OH/H-terminated Si(100)-(2×1) (one of each per dimer, all OH on the same side of the dimer row), surface Si atom (bonded to 3 Si, and to C of the adsorbate; 1.5 Å below the adsorbate-free surface's top heavy atom) beside reacted AlMe3 (split into C2H7AlO (with OH from the slab, on O) and CH3 (on Si)), surface coverage 0.85 nm⁻² by PBEsol ΔSCF on r²SCAN+rVV10 geometries (remark: its lab check passed, but had no case like this; other products may be lower) => Si 2p3/2 BE (vs. E_vac of the adsorbate-free surface, one-point calibration to experiment) 103.98 eV, E_B(Si 2p3/2) − E_B(substrate Si 2p3/2) 0.27 eV